| Formula | Space group | Case | Method | Result |
|---|---|---|---|---|
| Rh₆In₃Sn₂B₂ | No. 189 | 119Sn Mössbauer parameters | r²SCAN | δ(Sn) relative to CaSnO₃ or SnO₂ 1.88 mm/s; Sn Mössbauer ΔEQ -0.84 mm/s; Vzz at the Sn nucleus 10.1 ×10²¹ V/m²; η of the EFG at Sn 0.00 |
| Rb₄Pu₃SnTe₈ | No. 166 | 119Sn Mössbauer parameters | r2SCAN+rVV10 | δ(Sn) relative to CaSnO₃ or SnO₂ 3.66 mm/s; Sn Mössbauer ΔEQ 0.21 mm/s; Vzz at the Sn nucleus -2.52 ×10²¹ V/m²; η of the EFG at Sn 0.00 |
| Pd₉In₂Sn | No. 123 | 119Sn Mössbauer parameters | r²SCAN | δ(Sn) relative to CaSnO₃ or SnO₂ 1.66 mm/s; Sn Mössbauer ΔEQ 0.06 mm/s; Vzz at the Sn nucleus -0.69 ×10²¹ V/m²; η of the EFG at Sn 0.00 |
| BaSr₂SnSe₄ | No. 74 | 119Sn Mössbauer parameters | r2SCAN+rVV10 | δ(Sn) relative to CaSnO₃ or SnO₂ 3.98 mm/s; Sn Mössbauer ΔEQ 0.04 mm/s; Vzz at the Sn nucleus -0.44 ×10²¹ V/m²; η of the EFG at Sn 0.57 |
| Ba₂ZnSnSe₅ | No. 36 | 119Sn Mössbauer parameters | r2SCAN+rVV10 | δ(Sn) relative to CaSnO₃ or SnO₂ 1.49 mm/s; Sn Mössbauer ΔEQ 0.84 mm/s; Vzz at the Sn nucleus -10.1 ×10²¹ V/m²; η of the EFG at Sn 0.25 |
| Ag₄Sn | No. 87 | 119Sn Mössbauer parameters | r²SCAN | δ(Sn) relative to CaSnO₃ or SnO₂ 2.06 mm/s; Sn Mössbauer ΔEQ -0.12 mm/s; Vzz at the Sn nucleus 1.49 ×10²¹ V/m²; η of the EFG at Sn 0.00 |
| Zr3SnO8 | P-43m | 119Sn Mössbauer spectrum | r²SCAN | δ(Sn) relative to CaSnO₃ or SnO₂ 0.32 mm/s; Sn Mössbauer ΔEQ 0.00 mm/s |
| Sc₂ZrSnC | No. 123 | 119Sn Mössbauer parameters | r²SCAN | δ(Sn) relative to CaSnO₃ or SnO₂ 1.57 mm/s; Sn Mössbauer ΔEQ -0.02 mm/s; Vzz at the Sn nucleus 0.28 ×10²¹ V/m²; η of the EFG at Sn 0.00 |
| CaZnSn | P63mc | 119Sn Mössbauer spectrum | r²SCAN | δ(Sn) relative to CaSnO₃ or SnO₂ 1.80 mm/s; Sn Mössbauer ΔEQ -0.31 mm/s; Vzz at the Sn nucleus 3.75 ×10²¹ V/m²; η of the EFG at Sn 0.00 |
| RhCuSn₄ | No. 140 | 119Sn Mössbauer parameters | r²SCAN | δ(Sn) relative to CaSnO₃ or SnO₂ 2.16 mm/s; Sn Mössbauer ΔEQ 0.47 mm/s; Vzz at the Sn nucleus -5.15 ×10²¹ V/m²; η of the EFG at Sn 0.79 |
| Tl₂ZnSnTe₄ | No. 121 | 119Sn Mössbauer parameters | r2SCAN+rVV10 | δ(Sn) relative to CaSnO₃ or SnO₂ 1.91 mm/s; Sn Mössbauer ΔEQ 0.03 mm/s; Vzz at the Sn nucleus -0.31 ×10²¹ V/m²; η of the EFG at Sn 0.00 |
| Pd7Al2Sn | I4/mmm | 119Sn Mössbauer spectrum | r²SCAN | δ(Sn) relative to CaSnO₃ or SnO₂ 1.60 mm/s; Sn Mössbauer ΔEQ 0.22 mm/s; Vzz at the Sn nucleus -2.60 ×10²¹ V/m²; η of the EFG at Sn 0.00 |